1. Sn$_{2}$PtSe$_{6}$ (space group P$\bar{3}$m1): r2SCAN+rVV10 min. optical phonon freq. at Γ (imag. as negative) 19.92 1/cm
2. LiO8 (space group Cm), at 1.5 GPa: PET-OMAD-S (machine-learned potential) (remark: without LO-TO splitting) highest optical phonon frequency at Γ 1509 1/cm
3. tetragonal Ca<sub>3</sub>PIBr<sub>2</sub> (space group #123), on the lattice of Ca3AsIBr2: HSE06 computed band gap 2.34 eV
4. Pb$_{3}$SnS$_{4}$ (space group P4/mmm): PBEsol ΔH$_{f}$ -0.52 eV atom⁻¹
5. NiAu$_{4}$In (space group P4/mmm): PBEsol min. optical phonon freq. at Γ (imag. as negative) 43.43 1/cm
6. CaZnGe (space group F$\bar{4}$3m), using the CaZnSn cell parameters: WC density of states within about 0.2 eV of the Fermi energy 0.114 states/eV per atom
7. SrTaN$_{2}$ (space group R$\bar{3}$m), using the CaTaN$_{2}$ cell parameters: PBEsol (remark: without LO-TO splitting) highest optical phonon frequency at Γ 668 1/cm
8. Be$_{5}$Ti (space group P6/mmm): optPBE-vdW ab-plane ρ × λ 15.94 10⁻¹⁶ Ω m², ρ$_{0}$ × λ (∥ c) 22.03 10⁻¹⁶ Ω m², Hill-averaged Poisson ratio 0.118, longitudinal wave speed c$_{L}$ in a polycrystal 10.41 km/s, polycrystalline transverse sound velocity 6.852 km/s, Debye temperature from elastic wave velocities 1054 K
9. CaAg$_{2}$S$_{2}$ (space group P$\bar{3}$m1): LDA (VWN) hole eff. mass (directional harmonic avg.) 0.334 m₀
10. RuCu (space group Pmma): HSE12 (remark: without LO-TO splitting) highest optical phonon frequency at Γ 264 1/cm
11. Sn$_{2}$HfS$_{3}$Se$_{3}$ (space group P3m1): rVV10 computed min. direct gap 1.032 eV
12. Mo$_{2}$Cu (space group I4/mmm): r2SCAN-L cell volume per atom 14.7 Å^3/atom